compound; space group; case; theory; result
WTiMo₂S₈; Pmm2, No. 25; -; r²SCAN+D3(BJ)-ATM+SOC; DOS within ~0.4 eV of EF 0.274 states/eV per atom
LuAgTe2; P-421m; (100) surface, 10.3 Å film; HISS; calculated smallest direct gap 1.655 eV
Ni₅AsSe₂; Fmmm, No. 69; -; r²SCAN+D3(BJ); DOS within ~0.4 eV of EF 0.704 states/eV per atom
Zr₃In₂Al; P4/mmm, No. 123; -; DFT (r2SCAN); heat of formation -0.5 eV/atom